Cd2In2O5 in R3m by r2SCAN -> electron effective mass m* 0.14 mₑ
hexagonal GeSb4Te7 by r2SCAN+rVV10 -> lowest zone-center optical phonon frequency (negative if imaginary) 11.24 cm⁻¹
Ga2Al3P3As2 in #160 by PBEsol -> calculated direct band gap 1.306 eV
Al5P4Sb in Imm2 by r2SCAN (remark: without LO-TO splitting) -> highest Γ-point phonon frequency 445 cm⁻¹
TiRuNiAl in #216, in the unit cell of TiRuRhAl by r2SCAN+SOC -> net spin moment 0.20 Bohr magnetons per atom
InBi in P4/nmm by LDA (remark: without LO-TO splitting) -> highest Γ-point phonon frequency 121 cm⁻¹
K2Na2Cd4BiAs3 in #107 by LAK (remark: doubtful: it includes the strain energy of another functional's geometry) -> ΔHf -0.41 eV atom⁻¹
MgPtZn in #38 by r2SCAN -> ΔHf -0.61 eV atom⁻¹
Ga3SbNAs3 in #25 by PBEsol -> mean density of states in a window of roughly ±0.2 eV centred on EF 0.458 states/eV per atom
Sc2BiSbSe2 in P4mm by rev-vdW-DF2 (remark: doubtful: it includes the strain energy of another functional's geometry) -> enthalpy of mixing ΔH_mix from the P4/nmm end members ScSbSe and ScBiSe 1.739 meV/atom
chalcopyrite CdSiAs2, shear strain of +1.5% between the [110] and [001] directions by PBEsol+D3 -> E_strain 0.745 meV/atom, shear stress τ 0.690 GPa
Zr2CuH2 in #139 by PBEsol -> mean density of states in a window of roughly ±0.2 eV centred on EF 0.691 states/eV per atom, polarization-averaged intraband plasma energy 4.001 eV, Drude plasma frequency for light polarized in the basal plane 4.155 eV, intraband plasma energy for polarisation parallel to the c axis 3.673 eV, orientationally averaged ρλ figure of merit 10.25 10⁻¹⁶ Ω m², (ρλ)_ab 9.415 10⁻¹⁶ Ω m²
LaPd2PtAuAg in #8 by PBEsol -> average volume per atom 18.4 Å3/atom
InZn3GaSe6 in #160 by r2SCAN+D3(BJ) -> calculated bandgap energy 0.00 eV
CaSnTe2 in P4/mmm by OFR2 -> ΔHf -1.02 eV atom⁻¹
Pt5Pd in #10 by PBEsol -> a-axis length 3.907 Å, cell parameter along the b axis 3.898 Å, lattice parameter c 6.197 Å, density 20.05 g/cm^3, average distance from each atom to its closest neighbor 2.755 Å, mean bond length at the Pd site for 12-fold coordination 2.761 Å
YZn2Ga2 in I4/mmm by AM05 -> mean density of states in a window of roughly ±0.2 eV centred on EF 0.246 states/eV per atom
CdP2 in #194 by MACE-MPA-0 (machine-learned potential) (remark: doubtful: it relaxed to a cell whose proportions differ from the given one's by over 8%) -> ΔHf 0.05 eV atom⁻¹
HfTi4S4Se6 in #156, under uniaxial strain of -3.6% in the [1-100] direction, other dimensions fixed by r2SCAN+D3(BJ) (remark: without LO-TO splitting) -> highest Γ-point phonon frequency 385 cm⁻¹
CaBeSi2As4 in #82 by r2SCAN+rVV10 -> mh* (harmonic average over directions) 0.850 mₑ
Cu3UO4 in #139 by r2SCAN+SOC -> net spin moment 0.12 Bohr magnetons per atom
CoPt8 in I4/mmm, +1.5% biaxial strain in the (001) plane, other dimensions held by PBEsol -> lowest zone-center optical phonon frequency (negative if imaginary) 86.88 cm⁻¹
kesterite Cu2CdGeSe4 in I-4 by SOGGA -> ΔHf -0.27 eV atom⁻¹
MnRhCoSi in #216 by PBEsol -> Debye temperature ΘD from the average sound velocity 478.8 K